When C₁₁H₂₂INO₂ (P2₁, #4) is calculated with r²SCAN+rVV10, the H–O nearest-neighbor distance is 0.98 angstrom, the C–H nearest-neighbor distance is 1.08 angstrom, the C–N nearest-neighbor distance is 1.49 angstrom and the H–I nearest-neighbor distance is 2.44 angstrom.
We ran r²SCAN+rVV10 on Ca3Au2Bi3 (Cmcm) and found that its Au–Bi nearest-neighbor distance is 2.85 angstrom and its Ca–Au nearest-neighbor distance is 3.16 angstrom.
When F6 Gd1 Li1 Rb2 (Fm3̄m, #225) is calculated with DFT-r2SCAN, the Li–F nearest-neighbor distance is 2.09 angstrom, the Gd–F nearest-neighbor distance is 2.21 angstrom and the Rb–F nearest-neighbor distance is 3.04 angstrom.
When Co3 Ga1 V2 (Cmmm, #65) is calculated with DFT-r2SCAN, the V–Co nearest-neighbor distance is 2.42 angstrom and the Co–Ga nearest-neighbor distance is 2.52 angstrom.
When Bi1 Li2 S4 Y1 (P2/m, #10) is calculated with DFT-r2SCAN, the Li–S nearest-neighbor distance is 2.71 angstrom, the Y–S nearest-neighbor distance is 2.75 angstrom and the Bi–S nearest-neighbor distance is 2.80 angstrom.
When Ca1 Co3 P2 (C2/m, #12) is calculated with DFT-r2SCAN, the Co–P nearest-neighbor distance is 2.18 angstrom and the Ca–P nearest-neighbor distance is 2.95 angstrom.
We ran r²SCAN+U on Cu2 Fe3 O24 P6 Sb1 (P1, #1) and found that its P–O nearest-neighbor distance is 1.50 angstrom, its Fe–O nearest-neighbor distance is 1.91 angstrom, its Sb–O nearest-neighbor distance is 1.92 angstrom and its Cu–O nearest-neighbor distance is 1.97 angstrom.
We ran r²SCAN+rVV10 on C₄H₄F₃LiO₆S (P2₁/c, #14) and found that its H–C nearest-neighbor distance is 1.09 angstrom, its C–O nearest-neighbor distance is 1.22 angstrom, its C–F nearest-neighbor distance is 1.33 angstrom, its O–S nearest-neighbor distance is 1.45 angstrom and its Li–O nearest-neighbor distance is 1.92 angstrom.